{"formula": "Ga-Zn-O in the amorphous phase (Ga:Zn at. ratio 1:5)", "case": "Zn atom (neighbours O at 1.94, 1.94, 2.06, 2.14 and 2.35 Å; nearest metal Zn at 2.95 Å; 2.51 Å from the defect) at interstitial H (charge +1; as a hydroxyl; nearest metals Zn at 2.4 Å, Zn at 2.4 Å, Zn at 2.5 Å, Zn at 2.6 Å and Zn at 2.8 Å)", "xc": "HSE06 ΔSCF on r²SCAN geometries", "remark": "not checked against measurements; a learned potential made the glass; includes a lasting rearrangement of the glass; without the cell's charged background, about 0.2 eV higher per unit of positive charge", "core-electron binding energy shift ΔCEBE of Zn 2p from the Zn mean in the defect-free film [eV]": -0.50}
{"formula": "In-Ga-Zn oxide (amorphous, 1:3:6 metal atomic ratio)", "case": "Zn atom (with a share of the trapped electrons; neighbours O at 1.96, 2.02 and 2.03 Å; nearest metal Zn at 2.51 Å; 2.81 Å from the defect) at interstitial H (charge -1; as a hydroxyl; nearest metals Zn at 2.3 Å, Zn at 2.3 Å, Zn at 2.6 Å, Zn at 2.7 Å and In at 2.8 Å)", "xc": "HSE06 ΔSCF on r²SCAN geometries", "remark": "not checked against measurements; a learned potential made the glass; metals trap two of the electrons, and in HSE06 such forms are almost never as stable as charge +1; without the cell's charged background, about 0.2 eV higher per unit of positive charge", "core-electron binding energy shift ΔCEBE of Zn 2p from the Zn mean in the defect-free film [eV]": -0.01}
{"formula": "amorphous In-Ga-Zn oxide (In:Ga:Zn = 3:1:1)", "case": "Zn atom (neighbours O at 1.95, 1.97, 2.03 and 2.07 Å; nearest metal In at 3.10 Å), defect-free, quenched sample 5", "xc": "HSE06 ΔSCF on r²SCAN geometries", "remark": "not checked against measurements; a learned potential made the glass", "core-electron binding energy shift ΔCEBE of Zn 2p from the Zn mean in the defect-free film [eV]": 0.12}
{"formula": "Ga-Zn-O in the amorphous phase (Ga:Zn at. ratio 1:2)", "case": "Zn atom (neighbours O at 1.81, 1.84 and 2.04 Å; nearest metal Zn at 2.79 Å; 2.12 Å from the defect) at an O vacancy (charge +2; the missing O was bonded to 1 Ga and 3 Zn; nearest metals Zn at 2.1 Å, Zn at 2.3 Å, Zn at 2.5 Å, Ga at 3.1 Å and Zn at 3.3 Å)", "xc": "r²SCAN ΔSCF", "remark": "not checked against measurements; a learned potential made the glass; includes a lasting rearrangement of the glass; without the cell's charged background, about 0.2 eV higher per unit of positive charge", "core-electron binding energy shift ΔCEBE of Zn 2p from the Zn mean in the defect-free film [eV]": 0.74}